Formula & Space group & Case & Functional & Remark & Result \\
\hline
PrCuS2 & P21/c & - & HSE06 & 4f levels left out & calculated smallest valence-to-conduction band separation at the same k-point 2.04 eV \\
calcite-type gallium orthoborate & - & - & r²SCAN & - & mass density 4.98 g/cm³; decomposition energy (negative if stable) -28 meV per atom; atomisation energy per atom 5.85 eV atom⁻¹ \\
cation-ordered wurtzite Zn$_{3}$WN$_{4}$ & - & - & HSEsol & - & magnetic moment per atom 0.00 μ_B/atom \\
TiV$_{2}$N (001) surface & P4/nmm & - & r²SCAN & - & work function 3.14 eV \\
dimagnesium titanate & Ima2 & - & r²SCAN & - & V/N 10.7 Å³ per atom \\
luzonite-type In3GaAs4 & P-43m & (100) surface & RPBE & relaxed again to a volume 9% larger than its try's & CO adsorption energy (RPBE) -0.03 eV \\
Zr$_{31}$SiN$_{32}$ & Pm-3m & - & r²SCAN & - & V/N 12.0 Å³ per atom \\
CaZr$_{2}$Ir$_{2}$ & I4/mmm & - & r²SCAN & - & mass density 9.00 g/cm³; decomposition energy (negative if stable) 1 meV per atom; atomisation energy per atom 6.31 eV atom⁻¹; DOS at E$_{F}$ 0.70 per eV per atom \\
Sc3Co7B2 & R-3m & - & r²SCAN & - & compression modulus 163 GPa \\
Ti2SiC & P63/mmc & interstitial O & r²SCAN & - & relaxation volume Ω$_{rel}$ of an interstitial oxygen atom 6.0 Å3; M$_{tot}$(host cell + one O atom) − M$_{tot}$(host cell) 0.00 μB \\
IrZn$_{3}$ & I4/mmm & - & r²SCAN & - & E$_{f}$ -0.26 eV atom⁻¹ \\
NaTlO$_{2}$ (10-14) surface & R-3m & - & r²SCAN & - & VBM depth below vacuum 5.23 eV \\